Compound	Case	Method	Remark	Result
isolated Al⁰–Ti⁰ atom pair	lowest electronic state found, relative to the separated-atom limit	scalar-relativistic LDA	not checked against measurements	interatomic potential energy U(r) at r = 1.6 Å 3.861 eV; interatomic potential energy U(r) at r = 1.8 Å 0.758 eV; interatomic potential energy U(r) at r = 2 Å -1.055 eV; interatomic potential energy U(r) at r = 2.2 Å -2.042 eV
isolated Mg⁰–Tc⁰ atom pair	lowest electronic state found, relative to the separated-atom limit	scalar-relativistic MP2	not checked against measurements	interatomic potential energy U(r) at r = 0.25 Å 5887.5 eV; interatomic potential energy U(r) at r = 0.3 Å 3836.1 eV; interatomic potential energy U(r) at r = 0.35 Å 2639.7 eV; interatomic potential energy U(r) at r = 0.4 Å 1897.4 eV; interatomic potential energy U(r) at r = 0.45 Å 1390.2 eV; interatomic potential energy U(r) at r = 0.5 Å 1016.2 eV
isolated K⁰–Hg⁰ atom pair	lowest electronic state found, relative to the separated-atom limit	scalar-relativistic MP2	not checked against measurements	interatomic potential energy U(r) at r = 2.8 Å 0.405 eV; interatomic potential energy U(r) at r = 3 Å 0.172 eV; interatomic potential energy U(r) at r = 3.25 Å 0.030 eV
isolated Al⁰–Ar⁰ atom pair	lowest electronic state found, relative to the separated-atom limit	scalar-relativistic ωB97M-V	not checked against measurements	interatomic potential energy U(r) at r = 0.125 Å 11710.2 eV; interatomic potential energy U(r) at r = 0.15 Å 8560.6 eV; interatomic potential energy U(r) at r = 0.2 Å 4958.2 eV; interatomic potential energy U(r) at r = 0.25 Å 3117.9 eV; interatomic potential energy U(r) at r = 0.3 Å 2108.8 eV; interatomic potential energy U(r) at r = 0.35 Å 1520.6 eV